First-principles data

crystal, symmetry, system, method, remark, result
diamond-cubic Ge, Fd-3m, "In–N complex (In_{Ge}–N_{Ge}), at the measured lattice, charge 0, atom: Ge with 1 N at 2.06 Å and 3 Ge at 2.48 to 2.52 Å, 2.1 Å from the defect", PBEsol ΔSCF on r2SCAN geometries, "such values missed their lab check; one k-point can split like atoms by about 0.3 eV; less sure, as charge may have moved towards the hole", ΔEB(Ge 2p) relative to the perfect crystal 0.52 eV
Si0.5Ge0.5 grown pseudomorphically on Si(001), -, Ge atom (bonded to 2 Si at 2.42 Å and 1 Ge at 2.52 Å; 2.1 Å from the defect's centre; 0.8 Å into the Si0.5Ge0.5 from the interface) at a Ge vacancy (charge -1; spin moment 1 μB; 2.1 Å into the Si0.5Ge0.5 from the interface) in a stack, PBEsol ΔSCF on HSE06 geometries, atoms' shifts narrowly missed their lab check; one small model of the interface; the mean of any spin-split line, Ge 2p core-level shift relative to the mean binding energy inside defect-free Si0.5Ge0.5 -0.74 eV